Simulation summary

At the DFT-PBEsol level, the (110) surface of W6C5 in C2/m (t_film = 8.7 Å) shows a work function Φ of 4.45 eV. At the RPBE level, the (010) surface of W3Ge2Si4 in C2/m (t_film = 4.6 Å) shows a density of states within about 0.2 eV of the Fermi energy of 0.754 states/eV per atom. At the DFT (LDA) level, the (10-10) surface of Na2MgPb in P63/mmc (t_film = 17.8 Å) shows a surface energy σ of 0.82 J/m2. According to PW91, the (11-20) surface of CdGeN2 in P3m1 (t_film = 8.2 Å) has an IP of 4.90 eV.